Simulation summary

[r2SCAN meta-GGA] HfO2 (Pca21), N on O's site next to a vacancy of O, in its lowest form at each charge (remark: not checked against measurements): lowest principal value of the elastic dipole (positive if it expands the crystal) (charge +1, Fermi level at the valence band top) = -4.9 eV, middle principal value of the elastic dipole (positive if it expands the crystal) (charge +1, Fermi level at the valence band top) = 3.2 eV, highest principal value of the elastic dipole (positive if it expands the crystal) (charge +1, Fermi level at the valence band top) = 7.2 eV
[r2SCAN meta-GGA] 4H-SiC (P63mc), Hf on Si's site, in its lowest form at each charge (remark: not checked against measurements): lowest principal value of the elastic dipole (positive if it expands the crystal) (charge 0) = 10.5 eV, middle principal value of the elastic dipole (positive if it expands the crystal) (charge 0) = 16.0 eV, highest principal value of the elastic dipole (positive if it expands the crystal) (charge 0) = 16.0 eV
[DD-r²SCAN] wurtzite AlN (P63mc), As on N's site, in its lowest form at each charge (remark: not checked against measurements): lowest principal value of the elastic dipole (positive if it expands the crystal) (charge +1, Fermi level at the valence band top) = 21.2 eV, middle principal value of the elastic dipole (positive if it expands the crystal) (charge +1, Fermi level at the valence band top) = 23.1 eV, highest principal value of the elastic dipole (positive if it expands the crystal) (charge +1, Fermi level at the valence band top) = 23.1 eV